{"compound": "Sn atom inserted into amorphous TiO2", "system": "net charge +2, Fermi energy at midgap, cell average over ground-state sites", "method": "r2SCAN meta-GGA", "remark": "not checked against measurements; a learned potential made the glass", "E_sol (ref. bulk Sn) [eV]": -1.70, "solution energy relative to a free Sn atom [eV]": -4.83}
{"compound": "Ga vacancy near the interface between Al2SiO5 and GaN(0001)", "system": "GaN side of interface 2, the N-face (000-1) of GaN facing Al2SiO5, 1.5 Å in, 4 N neighbours", "method": "TASK", "remark": "one site in one model; the defect moves or rebonds away from this site; includes a wider rearrangement of the stack; not converged with the cell's size; the same calculation in HSE06 missed its lab check", "effective electron correlation energy, U_eff, of the defect in charge state +3 [eV]": 1.02, "effective electron correlation energy, U_eff, of the defect in charge state +2 [eV]": 0.43}
{"compound": "a-SiO_x with x = 1.75 (simulation cell: Si40O70)", "system": "reaction Si-O + H2 → Si-H + H-O of one molecule with one Si-O bond, lowest located in a site search for this bond type", "method": "rev-vdW-DF2 on r²SCAN+rVV10 geometries", "remark": "the same calculation in r2SCAN+rVV10 missed its lab check on reaction energies; the glass is a bond-switching model", "product-state energy with the free molecule plus empty glass as the zero of energy (negative = more stable) [eV]": 0.48}
{"compound": "bare Mo(110)", "system": "C atom (bonded to 2 H and O, and to 2 Mo of the surface) of intact adsorbed HCHO, coverage 0.89 per nm²", "method": "RPBE ΔSCF on r²SCAN+rVV10 geometries", "C 1s BE (vs. EF, one-point calibration to experiment) [eV]": 285.28}